DFT results

- Sr3Ga4O9 in P-1: first-order quasi-harmonic phonons in HSE06 (with r²SCAN's k-mesh correction) quasi-harmonic atomic volume at 300 K (HSE06) 15.40 Å³ per atom, proportion of the positive thermal expansion contribution cancelled by negative-Grüneisen phonons at 300 K in HSE06 4 %
- wolframite-type scandium niobate: first-order quasi-harmonic phonons in HSE06 (with r²SCAN's k-mesh correction) quasi-harmonic atomic volume at 300 K (HSE06) 11.66 Å³ per atom, proportion of the positive thermal expansion contribution cancelled by negative-Grüneisen phonons at 300 K in HSE06 5 %
- full-Heusler Fe2TiSi: first-order quasi-harmonic phonons in HSE06 (with r²SCAN's k-mesh correction) quasi-harmonic atomic volume at 300 K (HSE06) 11.19 Å³ per atom, proportion of the positive thermal expansion contribution cancelled by negative-Grüneisen phonons at 300 K in HSE06 0.00 %